{"compound": "K₄Ca₄AsP₃", "space_group": "I4mm", "method": "DFT-r2SCAN", "KCaAs–KCaP mixing energy (P4/nmm endmembers as reference) [meV per atom]": 0.715}
{"compound": "K₄Ca₄As₃P", "space_group": "I4mm", "method": "DFT-r2SCAN", "KCaAs–KCaP mixing energy (P4/nmm endmembers as reference) [meV per atom]": 0.666}